magnesium monoxide in Fm-3m, No. 225, B substitutional on Mg, charge state +1, B relaxed off-center by DFT-PBEsol → length of each of the 3 shortest B–O contacts, counting neighbors of B and of its unrelaxed position 1.42 Å, spring constant for stretching between boron and each of the 3 closest oxygen atoms adjacent to it or to its initial position 18.3 eV/Å², B–O distance (4th to 6th nearest O among the neighbors of B and of its initial site) 2.81 Å, k_stretch(B–O) for the 4th–6th closest O to B among those adjacent to it or to its initial site -1.8 eV/Å²
wurtzite GaN in P63mc, interstitial Cu, charge +1 by PBEsol (partly with r2SCAN force constants) + T-matrix (remark: not checked against measurements; the defect's scattering is probably a little low; a weak resonance can come from the cell's size) → phonon-scattering resonance frequency f_res 2.7 THz
isolated neutral S–In atom pair, collision treated classically, repulsive wall only, lowest state found, as a function of relative translational energy by scalar-relativistic MP2 (remark: not checked against measurements; the basis may hold a barely bound electron too tightly) → transport cross section at 3000 eV 0.623 Å²
rutile tin(IV) oxide in P42/mnm, No. 136, Fe substitutional on Sn, charge -1, spin 5/2, about D2h symmetry, nucleus: Fe with 6 O at 2.04 to 2.05 Å, part of the defect and with the most spin by r2SCAN on HSE06 geometries → spin density integrated over the atom's Voronoi cell 4.230 electrons
an isolated pair of neutral Cl and Rh atoms, lowest electronic state found, head-on collision, by centre-of-mass energy by scalar-relativistic r2SCAN (remark: not checked against measurements) → classical turning point at 1 eV 1.660 Å, classical turning point at 3 eV 1.592 Å, classical turning point at 10 eV 1.446 Å, classical turning point at 30 eV 1.251 Å, classical turning point at 100 eV 1.008 Å, classical turning point at 300 eV 0.793 Å
bixbyite diindium trioxide, Al substitutional on In, indium site having 6 oxygen neighbours, mean distance 2.19 Å, excess of spin-up over spin-down worth 1 μB at charge +1 and 0 μB at charge 0, charge 0 relaxed to a metastable form by HISS (remark: such values missed their lab check) → free-to-bound emission linewidth at 0 K (electron capture in charge state +1) 0.58 eV
α-cristobalite SiO2(101) surface with 4.9 single silanol groups per nm², Cl atom (in CH3Cl2HfO; bonded to Hf; Cl-Hf 2.39 Å) of the adsorbed product of the step O-HfCl3* + MeOH → O-HfCl2(OMe)* + HCl (earlier: HfCl4 binds at O-H and loses Cl as HCl), coverage 0.61 × 10¹⁴ cm⁻² by HSE06 ΔSCF on r2SCAN+rVV10 geometries (remark: not checked against measurements; the product may have lower forms) → Cl 2p3/2 core-level shift (CLS) from the line of Cl bound to Hf in gas-phase HfCl4 -1.32 eV
low-density non-crystalline InGaZnO4 (mass density 4.75 g/cm³), Zn atom (neighbours O at 1.91, 1.98, 1.99 and 2.06 Å; nearest metal Ga at 2.85 Å; 4.54 Å from the defect) at an O vacancy (charge +1; the missing O was bonded to 3 In and 1 Ga; nearest metals In at 2.3 Å, Ga at 2.3 Å, In at 2.4 Å, In at 2.5 Å and In at 3.6 Å) by LAK on r2SCAN geometries (remark: a learned potential made the glass; this form is never the stable one in HSE06) → s-channel spin population in the atom's projector augmented-wave sphere 0.002 electrons, p contribution to the atom's net spin in its projector augmented-wave (PAW) sphere 0.002 electrons, n_d↑ − n_d↓ in the atom's PAW sphere 0.002 electrons
adsorbed CH3CHCH2 on Ru(0001) by r2SCAN+rVV10//rev-vdW-DF2 (remark: the same calculation in rev-vdW-DF2 missed its lab check on binding energies) → adsorption Gibbs free energy ΔG_ads(T, p) at T = 200 °C and p = 10 Pa, harmonic approximation -0.48 eV, adsorption Gibbs free energy ΔG_ads(T, p) at T = 300 °C and p = 10 Pa, harmonic approximation -0.21 eV, adsorption Gibbs free energy ΔG_ads(T, p) at T = 400 °C and p = 10 Pa, harmonic approximation 0.05 eV
clean Cu(111) surface, HfI4 adsorbed on a full inhibitor layer of acetylacetone (enol) (bound by Hacac → C5H7O2* + ½ H2; 2.7 per nm²), less one molecule per cell,, supercell area of 1.48 nm² by rev-vdW-DF2//r2SCAN+rVV10 (remark: not checked against measurements; the inhibitors move aside, over an unknown barrier) → energy change on adsorption of the intact molecule (negative if bound) -3.08 eV
reaction AlH(Me-amd)* → Al(Me-amd)* + H* on Al/Ir-terminated IrAl(110), Me-amd: N,N'-dimethylacetamidinate by harmonic transition-state theory on RPBE//rev-vdW-DF2 (remark: a bond is so stretched that an adsorbate may be little more than its pieces) → log₁₀ of the forward rate constant k_f (s⁻¹) at 200 °C 11.7, log₁₀ of the forward rate constant k_f (s⁻¹) at 300 °C 12.0, log₁₀ of the forward rate constant k_f (s⁻¹) at 400 °C 12.2
OsO3F2⁺ → O⁺ + OsO2F2 in the gas phase by ωB97M-V//ωB97X-D3(BJ) (remark: not checked against measurements; far from the other functionals; the double hybrid and the other functionals disagree) → dissociation energy at 0 K 4.62 eV
zinc-blende aluminium arsenide in F-43m, No. 216, Co substitutional on Al, overall spin moment 2 μB when the defect charge is 0, 3 μB when it is -1 by HISS (remark: from an extrapolated curve; such barriers missed their lab check, and real ones can be far lower) → classical hole trapping barrier from configuration-coordinate potential energy curves, defect charge -1 before capture 0.04 eV, Marcus-theory energy barrier to hole capture, initial charge -1 0.02 eV
clean AlN(10-10), band of the free N-H stretch of weakly hydrogen-bonded NH2 bonded to Al and N (one mode per cell) at the reacting site after the step N2H4(g) → N2H3* + H* (at two bonded surface atoms (bare Al and bare N)), simulation cell of 1.2 nm² by rev-vdW-DF2 (remark: the product may have lower forms) → average length of the bonds undergoing the stretching vibration 1.028 Å
Si(111), with one H on each top Si atom, etch step (*Si)Si(OH)3 + H2O(g) → *SiH + Si(OH)4(g) (H2O breaking the last Si-Si back bond; once the site has reacted with 2 H2O), 1.15 nm² cell by HSE06-D3(BJ)//r2SCAN+rVV10 (remark: its k-points omit Γ, so the gap may be too wide) → calculated pre-reaction bandgap of the thin slab with surface states 1.93 eV, highest occupied level of the slab relative to the vacuum level before reaction -5.13 eV, E_LUMO − E_vac of the slab before reaction -3.20 eV
amorphous form of Ru72B28, equal spin-up and spin-down densities imposed by DFT-r2SCAN (remark: a learned potential made the glass) → ⟨q_Bader(B)⟩ -0.12 e, ⟨q_Bader(Ru)⟩ 0.05 e